Computed values

wurtzite AlN [P63mc], Ca on Al's site next to Si on Al's site, charge +1, spin 1/2, about C1 symmetry, nucleus: N with 4 Al at 1.86 to 1.90 Å, 2.79 Å from the atom with the most spin by r²SCAN on HSE06 geometries => quadrupole coupling eQVzz/h of ¹⁴N 0.11 MHz, net spin on the atom (in its Voronoi cell) 0.060 electrons
4H-carborundum [P6_3mc], pair made of an interstitial N atom and Ti on the Si site, 4H polytype, charge 0, spin 1/2, on the quasi-cubic site of Si, about Cs symmetry, nucleus: N with 1 C at 1.34 Å, 1 Si at 1.67 Å and 1 Ti at 1.92 Å, part of the defect and with the most spin by PBEsol on HSE06 geometries (remark: the sign means little, as η is near 1) => quadrupole coupling eQVzz/h of ¹⁴N 1.50 MHz
gallium mononitride, pair made of Ca on the Ga site and B on the Ga site, charge 0, spin 1/2, about Cs symmetry, nucleus: N with 4 Ga at 1.94 to 1.95 Å, 2.99 Å from the atom with the most spin, mean of 2 alike by r²SCAN on HSE06 geometries (remark: the sign means little, as η is near 1) => quadrupole coupling eQVzz/h of ¹⁴N -0.12 MHz
sinoite (disilicon dinitride oxide), Ni on the Si site, charge -2, spin 1, about C1 symmetry, nucleus: N with 2 Si at 1.65 Å and 1 Ni at 1.95 Å, 1.95 Å from the atom with the most spin, mean of 2 alike by r²SCAN on HSE06 geometries => quadrupole coupling eQVzz/h of ¹⁴N -1.42 MHz, net spin on the atom (in its Voronoi cell) 0.073 electrons
h-BN [P63/mmc], N on B's site, at the measured lattice, charge -1, spin 1/2, about Cs symmetry, nucleus: N with 2 B at 1.38 Å, 2.19 Å from the atom with the most spin by PBEsol on HSE06 geometries (remark: a lower, rearranged state exists; the sign means little, as η is near 1) => quadrupole coupling eQVzz/h of ¹⁴N -1.73 MHz